Relaxed structures from a DFT study of the Ga vacancy at the Ga core of the Frank partial of vacancy type in GaAs (F-43m)

They can include metastable forms and reference structures, such as a clean host or a free molecule. Learned potentials proposed many of the starting structures, and made any amorphous part.

The defect in the dipole's cell (As308Ga307, charge +3), relaxed in r2SCAN:
615
Lattice="21.3215 -21.2769 -1.8854 20.0624 21.2769 1.9412 0 0 16.0337" pbc="T T T"
Ga 26.292 -11.024 0.028
As 26.292 -8.555 0.033
Ga 28.53 -7.545 0.006
As 33.063 -7.423 0.032
Ga 7.864 -6.653 0.044
As 28.451 -5.09 0.022
Ga 24.01 -4.518 0.043
As 7.914 -4.183 0.032
Ga 30.641 -4.072 0.032
As 35.294 -3.725 0.05
Ga 10.275 -3.629 -0.032
Ga 3.359 -2.964 0.031
As 24.199 -2.089 0.04
Ga 26.519 -1.212 0.03
As 3.508 -0.479 0.043
As 37.741 -0.357 0.048
As 19.121 -18.347 0.091
Ga 21.506 -17.585 0.093
As 21.591 -15.119 0.073
Ga 23.947 -14.337 0.06
Ga 16.952 -14.116 0.076
As 23.974 -11.869 0.051
As 17 -11.646 0.072
Ga 19.349 -10.957 0.066
Ga 12.433 -10.42 0.078
As 19.375 -8.502 0.064
As 12.441 -7.961 0.09
Ga 21.7 -7.755 0.053
Ga 14.812 -7.401 0.061
Ga 35.281 -6.245 0.052
As 21.711 -5.306 0.054
As 14.839 -4.964 0.062
Ga 17.187 -4.334 0.067
Ga 37.66 -2.849 0.055
As 17.244 -1.909 0.089
Ga 19.564 -1.179 0.067
Ga 12.701 -0.608 0.087
Ga 14.959 2.117 0.214
As 12.606 1.727 0.848
Ga 9.464 7.58 1.79
Ga 31.82 0.959 1.861
As 7.36 6.188 1.939
As 14.091 7.672 1.924
As 9.529 10.044 1.877
Ga 11.677 11.353 1.914
Ga 27.459 -14.287 2.034
As 27.471 -11.779 2.04
Ga 29.675 -10.605 2.008
As 29.744 -8.128 2.026
Ga 25.136 -7.77 2.044
Ga 31.87 -6.759 2.039
As 25.128 -5.321 2.048
As 4.509 -3.846 2.033
Ga 6.896 -3.176 2.034
Ga 34.105 -2.859 2.037
Ga 23.023 -1.259 2.029
As 7.178 -0.661 2.023
As 34.08 -0.278 2.033
Ga 4.82 0.311 2.021
As 23.009 1.171 2.044
Ga 25.332 1.92 2.029
As 4.974 2.814 2.01
As 32.165 3.447 2.003
Ga 7.375 3.605 2.019
Ga 34.548 4.007 2.017
As 25.326 4.337 2.023
As 18.542 4.521 2.047
Ga 27.69 4.874 1.999
Ga 20.835 5.296 2.027
As 34.655 6.5 2.012
As 27.734 7.322 1.999
As 20.849 7.735 1.995
Ga 30.113 7.845 2.008
Ga 23.167 8.468 1.996
Ga 16.342 8.59 1.964
As 30.122 10.306 2.001
As 23.19 10.911 1.983
As 16.309 11.03 1.951
Ga 25.532 11.585 1.989
Ga 18.617 11.865 1.965
As 25.564 14.035 1.979
As 18.641 14.319 1.956
Ga 20.982 15.099 1.966
As 21.052 17.557 1.959
As 22.691 -18.412 2.102
Ga 17.949 -17.501 2.092
As 25.122 -15.149 2.067
As 18.068 -15.021 2.081
Ga 20.429 -14.287 2.077
As 20.477 -11.822 2.069
As 13.542 -11.355 2.072
Ga 22.813 -11.052 2.057
Ga 15.899 -10.732 2.075
As 22.831 -8.594 2.056
As 15.915 -8.277 2.075
As 8.957 -7.58 2.056
Ga 18.265 -7.631 2.068
Ga 11.307 -6.975 2.065
As 18.287 -5.189 2.071
As 11.322 -4.489 2.07
Ga 20.604 -4.458 2.057
Ga 27.363 -4.356 2.095
As 31.894 -4.19 2.074
Ga 13.73 -4.12 2.068
As 20.704 -2.02 2.055
As 27.658 -1.953 2.123
As 13.702 -1.722 2.074
Ga 16.079 -1.077 2.079
Ga 38.974 0.449 2.052
As 16.26 1.32 2.094
Ga 18.532 2.089 2.062
Ga 13.988 5.274 2.127
As 11.565 4.759 2.539
As 12.746 1.506 3.378
As 10.849 6.895 3.662
Ga 29.526 -1.655 3.831
Ga 12.895 8.293 3.907
As 12.889 10.733 3.924
As 15.15 14.257 3.944
As 17.514 17.596 3.95
As 19.988 20.871 3.949
Ga 26.269 -11.043 4.046
As 26.272 -8.583 4.049
As 12.443 -7.952 4.046
Ga 28.499 -7.581 4.033
As 33.067 -7.431 4.04
As 35.286 -3.723 4.044
Ga 3.36 -2.969 4.029
Ga 26.313 -1.262 4.03
Ga 19.567 -1.171 4.048
As 3.514 -0.484 4.001
Ga 1.177 0.39 3.997
As 30.573 0.501 3.975
Ga 35.382 0.511 4.021
Ga 21.875 2.007 4.048
Ga 15.04 2.119 4.025
As 8.555 2.608 4.046
As 35.63 3.039 4.028
Ga 3.756 3.647 3.996
As 28.744 4.086 4.046
As 21.925 4.444 4.038
Ga 31.139 4.438 4.022
Ga 24.239 5.174 4.037
Ga 17.436 5.348 4.048
As 31.212 6.908 4.015
Ga 33.58 7.456 4.018
As 24.278 7.607 4.001
As 17.44 7.781 3.989
Ga 26.625 8.243 3.984
Ga 19.739 8.583 3.998
As 26.646 10.684 3.987
As 19.75 11.03 3.977
Ga 29.019 11.235 4.002
Ga 15.136 11.781 3.953
Ga 22.078 11.788 3.984
As 22.122 14.244 3.973
Ga 24.476 14.956 3.984
Ga 17.474 15.129 3.957
Ga 19.883 18.395 3.958
As 19.118 -18.35 4.1
Ga 21.503 -17.592 4.106
As 21.585 -15.127 4.085
Ga 23.939 -14.349 4.075
Ga 16.948 -14.123 4.082
As 23.958 -11.883 4.064
As 16.997 -11.655 4.076
Ga 19.345 -10.963 4.073
Ga 12.438 -10.41 4.061
As 19.369 -8.511 4.071
Ga 21.692 -7.766 4.062
Ga 14.809 -7.382 4.085
Ga 7.857 -6.648 4.06
Ga 35.283 -6.242 4.054
As 21.693 -5.321 4.063
As 28.494 -5.186 4.06
As 14.831 -4.941 4.093
Ga 23.989 -4.547 4.055
Ga 17.183 -4.329 4.076
As 7.899 -4.175 4.064
Ga 30.523 -3.835 4.081
Ga 37.653 -2.848 4.063
As 24.054 -2.115 4.083
As 17.247 -1.906 4.063
Ga 12.7 -0.782 4.131
As 37.729 -0.355 4.052
Ga 8.248 0.104 4.147
As 26.399 1.127 4.066
As 19.57 1.261 4.092
As 15.169 4.517 4.088
Ga 10.265 -3.652 4.176
Ga 11.022 3.094 4.247
As 10.351 -1.232 4.812
Ga 28.636 1.779 4.786
Ga 9.553 7.33 5.784
As 9.593 9.892 5.827
As 7.348 6.147 5.9
As 13.992 7.54 5.942
Ga 11.673 11.331 5.921
Ga 27.493 -14.316 6.047
As 27.485 -11.807 6.037
Ga 29.709 -10.671 5.957
As 29.763 -8.19 6.006
Ga 31.867 -6.778 6.043
As 4.473 -3.863 6.042
As 34.15 -0.335 6.039
Ga 4.673 0.331 6.031
Ga 31.941 0.835 6.003
Ga 25.234 1.902 6.049
As 4.958 2.816 5.999
As 32.16 3.382 6.023
Ga 7.377 3.596 6.017
Ga 34.534 3.999 6.03
As 25.347 4.334 6.035
Ga 27.688 5.025 6.03
Ga 20.817 5.287 6.042
As 34.65 6.49 6.026
As 27.719 7.431 6.016
As 20.86 7.729 6
Ga 30.119 7.856 6.014
Ga 16.253 8.521 5.983
Ga 23.175 8.469 6.003
As 30.13 10.316 6.008
As 23.191 10.911 5.99
As 16.283 10.984 5.964
Ga 25.537 11.566 5.997
Ga 18.596 11.841 5.977
As 25.563 14.021 5.991
As 18.63 14.302 5.965
Ga 20.974 15.089 5.973
As 21.05 17.551 5.963
As 22.701 -18.413 6.114
Ga 17.945 -17.502 6.1
As 25.139 -15.154 6.075
As 18.062 -15.021 6.09
Ga 20.422 -14.288 6.086
As 20.473 -11.823 6.078
As 13.532 -11.335 6.079
Ga 22.807 -11.053 6.068
Ga 15.897 -10.747 6.08
As 22.828 -8.594 6.065
As 15.913 -8.298 6.077
Ga 25.134 -7.769 6.053
As 8.971 -7.589 6.062
Ga 18.259 -7.639 6.076
Ga 11.356 -7.104 6.078
As 25.133 -5.318 6.055
As 18.277 -5.201 6.078
As 11.407 -4.675 6.083
Ga 20.591 -4.467 6.066
Ga 27.383 -4.37 6.056
As 31.886 -4.235 6.052
Ga 13.74 -4.015 6.099
Ga 6.836 -3.176 6.064
Ga 34.095 -2.924 6.053
As 20.635 -2.031 6.077
As 27.735 -1.949 6.055
As 13.852 -1.568 6.134
Ga 22.94 -1.261 6.069
Ga 16.2 -1.032 6.081
As 6.929 -0.645 6.084
Ga 38.978 0.446 6.057
As 22.948 1.166 6.06
As 16.055 1.375 6.132
Ga 18.392 2.106 6.08
As 18.512 4.534 6.072
Ga 13.898 5.086 6.076
As 12.102 3.453 6.379
As 10.383 -1.199 7.342
Ga 28.638 1.785 7.262
As 10.703 6.871 7.845
Ga 12.82 8.215 7.937
As 12.867 10.687 7.933
Ga 26.281 -11.049 8.044
As 26.278 -8.591 8.049
Ga 28.521 -7.621 8.022
As 28.49 -5.213 8.038
As 7.914 -4.183 8.048
Ga 10.276 -3.629 7.984
Ga 3.359 -2.965 8.047
Ga 26.354 -1.247 8.027
Ga 8.337 0.198 7.964
Ga 1.174 0.39 8.034
As 30.565 0.448 8.025
As 26.415 1.143 8.04
As 8.587 2.818 8.046
As 35.627 3.033 8.036
Ga 3.775 3.645 8.004
As 28.749 4.087 8.021
As 21.926 4.448 8.045
Ga 31.142 4.444 8.018
Ga 24.235 5.182 8.021
As 31.213 6.911 8.019
Ga 33.577 7.471 8.025
As 24.274 7.613 8.017
As 17.449 7.78 7.985
Ga 26.621 8.248 8.038
Ga 19.746 8.579 7.994
As 26.642 10.685 8.015
As 19.751 11.025 7.983
Ga 29.015 11.23 8.011
Ga 15.112 11.768 7.957
Ga 22.077 11.783 7.991
As 22.113 14.237 7.981
As 15.141 14.252 7.95
Ga 24.463 14.943 7.989
Ga 17.469 15.127 7.963
As 17.514 17.596 7.955
Ga 19.888 18.397 7.965
As 20.009 20.874 7.956
As 19.117 -18.35 8.106
Ga 21.502 -17.589 8.108
As 21.586 -15.125 8.089
Ga 23.941 -14.347 8.076
Ga 16.948 -14.119 8.094
As 23.965 -11.884 8.067
As 16.996 -11.652 8.088
Ga 19.343 -10.962 8.082
Ga 12.432 -10.422 8.095
As 19.368 -8.51 8.08
As 12.439 -7.964 8.106
Ga 21.691 -7.766 8.069
Ga 14.809 -7.402 8.077
As 33.067 -7.434 8.051
Ga 7.864 -6.653 8.06
Ga 35.282 -6.248 8.069
As 21.693 -5.32 8.07
As 14.836 -4.968 8.077
Ga 23.991 -4.548 8.057
Ga 17.182 -4.334 8.083
Ga 30.544 -3.897 8.052
As 35.29 -3.729 8.065
Ga 37.655 -2.852 8.071
As 24.084 -2.115 8.059
As 17.223 -1.911 8.105
Ga 29.458 -1.696 8.05
Ga 19.533 -1.174 8.085
Ga 12.699 -0.601 8.107
As 3.507 -0.48 8.059
As 37.729 -0.359 8.062
Ga 35.382 0.506 8.055
As 19.568 1.257 8.056
Ga 21.869 2.014 8.061
As 15.111 4.529 8.122
Ga 17.392 5.349 8.083
Ga 14.957 2.121 8.234
Ga 10.718 4.355 8.162
As 12.601 1.734 8.881
Ga 9.466 7.568 9.805
As 14.088 7.673 9.943
As 9.53 10.03 9.892
Ga 11.675 11.34 9.932
Ga 29.678 -10.628 10.031
As 29.747 -8.163 10.045
Ga 27.384 -4.375 10.029
As 4.509 -3.846 10.049
As 27.72 -1.948 10.045
As 7.179 -0.661 10.04
Ga 4.82 0.309 10.037
As 4.974 2.812 10.027
As 32.162 3.44 10.041
Ga 7.376 3.602 10.035
Ga 34.547 4.007 10.04
As 25.313 4.35 10.043
Ga 20.832 5.298 10.049
As 7.359 6.181 9.956
As 34.652 6.497 10.03
As 27.733 7.33 10.028
As 20.849 7.737 10.014
Ga 30.115 7.837 10.027
Ga 23.166 8.471 10.018
Ga 16.34 8.59 9.981
As 30.123 10.3 10.017
As 23.189 10.913 10.002
As 16.306 11.031 9.968
Ga 25.533 11.583 10.011
Ga 18.616 11.865 9.982
As 25.564 14.033 9.997
As 18.639 14.318 9.972
Ga 20.981 15.097 9.983
As 21.052 17.556 9.975
As 22.689 -18.414 10.118
Ga 17.95 -17.501 10.109
As 25.12 -15.153 10.084
As 18.067 -15.022 10.098
Ga 20.428 -14.288 10.094
Ga 27.457 -14.294 10.051
As 20.476 -11.824 10.085
As 27.469 -11.791 10.057
As 13.542 -11.356 10.089
Ga 22.812 -11.055 10.073
Ga 15.898 -10.734 10.091
As 22.831 -8.596 10.071
As 15.913 -8.28 10.091
Ga 25.138 -7.774 10.054
As 8.956 -7.58 10.072
Ga 18.262 -7.634 10.084
Ga 11.307 -6.975 10.081
Ga 31.864 -6.784 10.053
As 25.134 -5.322 10.058
As 18.28 -5.195 10.087
As 11.322 -4.49 10.086
Ga 20.596 -4.461 10.075
As 31.885 -4.237 10.052
Ga 13.73 -4.122 10.084
Ga 6.896 -3.176 10.051
Ga 34.083 -2.906 10.061
As 20.662 -2.024 10.071
As 13.699 -1.724 10.091
Ga 22.962 -1.249 10.05
Ga 16.075 -1.076 10.102
As 34.098 -0.306 10.055
Ga 38.97 0.448 10.065
Ga 31.888 0.947 10.051
As 22.999 1.178 10.062
As 16.258 1.319 10.113
Ga 25.318 1.939 10.059
Ga 18.529 2.091 10.084
As 18.54 4.521 10.066
Ga 27.67 4.886 10.053
Ga 13.989 5.275 10.146
As 11.567 4.754 10.559
As 12.747 1.5 11.403
As 10.846 6.892 11.684
Ga 12.891 8.291 11.925
As 12.886 10.732 11.947
Ga 28.497 -7.586 12.039
As 28.486 -5.192 12.031
Ga 30.522 -3.856 12.021
Ga 3.36 -2.968 12.045
As 24.051 -2.117 12.042
As 3.513 -0.484 12.017
Ga 1.176 0.389 12.012
Ga 15.04 2.12 12.044
As 35.632 3.04 12.048
Ga 3.755 3.645 12.011
As 31.212 6.906 12.036
Ga 33.58 7.456 12.038
As 24.279 7.609 12.022
As 17.44 7.781 12.006
Ga 26.628 8.238 12.019
Ga 19.739 8.584 12.017
As 26.647 10.68 12.01
As 19.75 11.03 11.994
Ga 29.019 11.235 12.017
Ga 15.134 11.782 11.971
Ga 22.078 11.789 12.002
As 22.122 14.245 11.991
As 15.148 14.257 11.963
Ga 24.476 14.957 12
Ga 17.473 15.129 11.974
As 17.513 17.595 11.965
Ga 19.882 18.394 11.974
As 19.985 20.87 11.964
As 19.12 -18.349 12.117
Ga 21.504 -17.591 12.122
As 21.585 -15.127 12.102
Ga 23.939 -14.349 12.091
Ga 16.95 -14.121 12.1
As 23.958 -11.883 12.08
As 16.999 -11.653 12.093
Ga 19.347 -10.963 12.09
Ga 26.269 -11.045 12.061
Ga 12.438 -10.411 12.077
As 26.27 -8.585 12.062
As 19.37 -8.511 12.087
As 12.442 -7.952 12.063
Ga 21.693 -7.767 12.075
Ga 14.811 -7.384 12.101
As 33.068 -7.431 12.061
Ga 7.857 -6.648 12.076
Ga 35.284 -6.244 12.076
As 21.693 -5.322 12.076
As 14.832 -4.944 12.109
Ga 23.99 -4.547 12.06
Ga 17.184 -4.331 12.095
As 7.899 -4.175 12.081
As 35.289 -3.724 12.067
Ga 37.655 -2.848 12.078
As 17.246 -1.908 12.087
Ga 26.308 -1.257 12.085
Ga 19.566 -1.172 12.08
Ga 12.701 -0.79 12.148
As 37.734 -0.356 12.068
As 30.6 0.466 12.085
Ga 35.39 0.514 12.056
As 26.43 1.131 12.058
As 19.572 1.26 12.113
Ga 21.879 2.007 12.075
As 8.556 2.608 12.065
As 28.753 4.06 12.074
As 21.924 4.443 12.059
Ga 31.143 4.437 12.068
As 15.169 4.517 12.108
Ga 24.237 5.177 12.066
Ga 17.436 5.349 12.067
Ga 10.266 -3.653 12.192
Ga 29.503 -1.666 12.191
Ga 8.248 0.104 12.164
Ga 11.024 3.087 12.266
As 10.352 -1.234 12.83
Ga 28.659 1.762 12.871
Ga 9.55 7.333 13.807
As 7.347 6.148 13.919
As 9.59 9.892 13.857
Ga 11.672 11.329 13.945
Ga 29.704 -10.651 13.982
As 29.757 -8.158 14.027
Ga 27.356 -4.352 13.992
As 31.897 -4.185 14.027
As 27.673 -1.953 13.971
Ga 4.672 0.332 14.047
As 4.957 2.816 14.016
Ga 7.376 3.597 14.035
As 34.654 6.492 14.044
As 27.724 7.399 14.042
As 13.992 7.541 13.962
As 20.861 7.728 14.018
Ga 30.116 7.861 14.03
Ga 16.253 8.522 14
Ga 23.176 8.468 14.023
As 30.128 10.319 14.023
As 23.191 10.91 14.008
As 16.283 10.984 13.981
Ga 25.537 11.569 14.014
Ga 18.595 11.842 13.993
As 25.563 14.023 14.008
As 18.63 14.303 13.982
Ga 20.974 15.09 13.99
As 21.05 17.552 13.979
As 22.702 -18.41 14.131
Ga 17.95 -17.499 14.118
As 25.14 -15.15 14.093
As 18.067 -15.018 14.107
Ga 20.426 -14.286 14.103
Ga 27.493 -14.31 14.066
As 20.475 -11.821 14.096
As 27.485 -11.797 14.055
As 13.534 -11.332 14.095
Ga 22.809 -11.051 14.085
Ga 15.9 -10.744 14.097
As 22.828 -8.592 14.082
As 15.916 -8.295 14.095
Ga 25.132 -7.767 14.064
As 8.971 -7.587 14.078
Ga 18.265 -7.637 14.093
Ga 11.357 -7.104 14.094
Ga 31.869 -6.761 14.054
As 25.124 -5.319 14.068
As 18.283 -5.198 14.095
As 11.407 -4.675 14.1
Ga 20.601 -4.465 14.085
Ga 13.742 -4.019 14.115
As 4.472 -3.861 14.059
Ga 6.837 -3.176 14.082
Ga 34.125 -2.879 14.076
As 20.676 -2.03 14.092
Ga 23.001 -1.27 14.091
Ga 16.203 -1.036 14.103
As 6.929 -0.644 14.101
As 34.16 -0.31 14.064
Ga 38.982 0.447 14.074
As 22.974 1.159 14.074
As 16.058 1.373 14.15
Ga 25.268 1.887 14.061
Ga 18.395 2.104 14.098
As 32.169 3.383 14.059
Ga 34.536 4 14.053
As 25.358 4.322 14.05
As 18.513 4.532 14.091
Ga 27.71 4.982 14.074
Ga 13.899 5.087 14.095
Ga 20.818 5.285 14.062
As 13.855 -1.573 14.153
Ga 31.917 0.829 14.173
As 12.093 3.467 14.404
As 10.382 -1.2 15.36
Ga 28.796 1.62 15.358
As 10.699 6.879 15.864
As 30.562 0.026 16.034
Ga 8.336 0.199 15.982
Ga 3.776 3.648 16.022
As 28.782 3.994 16.038
Ga 31.154 4.466 16.033
Ga 24.245 5.17 16.037
As 31.209 6.927 16.034
Ga 33.58 7.473 16.041
As 24.278 7.604 16.032
As 17.45 7.78 16.001
Ga 12.821 8.217 15.955
Ga 26.625 8.246 16.049
Ga 19.746 8.58 16.01
As 12.87 10.687 15.954
As 26.642 10.684 16.029
As 19.751 11.026 15.999
Ga 29.014 11.232 16.027
Ga 15.114 11.767 15.975
Ga 22.077 11.784 16.007
As 22.113 14.238 15.998
As 15.143 14.251 15.97
Ga 24.463 14.946 16.005
Ga 17.47 15.128 15.981
As 17.515 17.597 15.971
Ga 19.89 18.398 15.981
As 20.012 20.874 15.972
Ga 1.174 0.392 16.052
Ga 35.396 0.503 16.08
As 26.468 1.164 16.051
As 19.578 1.254 16.071
Ga 21.883 2.004 16.073
As 8.585 2.822 16.064
As 35.637 3.034 16.054
As 21.932 4.441 16.061
As 15.113 4.528 16.14
Ga 17.393 5.349 16.099
Ga 10.707 4.371 16.181
